1. gaseous MoF2(NH2), name: amidodifluoromolybdenum: ωB97M-V//ωB97X-D3(BJ) (remark: a ground state's spin is unsure) Mo 4d share of the extra electron's orbital in the relaxed anion 54 %, Mo 5s share of the extra electron's orbital in the relaxed anion 43 %, root-mean-square radius of the extra electron's orbital in the relaxed anion 2.1 Å